P on O's site in tetragonal BaTiO3 (P4mm) (on the 1b site with 2 Ti neighbours at a mean 2.05 Å) was studied in HSE06 (remark: the perfect host is probably unstable at 0 K; this charge state isn't settled), where its shortest P–O bond length, q = +7 equals 1.53 Å and its off-center displacement of P (charge state +7) equals 1.46 Å.
Within r2SCAN, a P substitutional on O in ordered Mg$_{0.5}$Zn$_{0.5}$O (Pmc2$_{1}$, No. 26) (an ordered alloy, on the 2a site with 2 Mg + 2 Zn neighbours at a mean 1.98 Å) is found to have a shortest P–O bond length, q = +7 of 1.53 Å, an off-center displacement of P (charge state +7) of 1.72 Å, a shortest P–O bond length, q = +5 of 1.62 Å, an off-center displacement of P (charge state +5) of 1.58 Å, a shortest P–O bond length, q = +3 of 1.66 Å and an off-center displacement of P (charge state +3) of 1.49 Å.